La₃PdGe₂ (space group Pnma, no. 62)
functional: r2SCAN
electric field gradient Vzz at Pd: 20.4 ×10²¹ V/m²
η of the EFG at Pd: 0.19
size of the Pd NMR quadrupolar coupling CQ: 326 MHz
highest ν_NQR(Pd): 97.1 MHz

Ba₂GeN₂ (space group Cmce, no. 64)
functional: r2SCAN
electric field gradient Vzz at Ge: 20.6 ×10²¹ V/m²
η of the EFG at Ge: 0.21
size of the Ge NMR quadrupolar coupling CQ: 97.7 MHz
highest ν_NQR(Ge): 16.2 MHz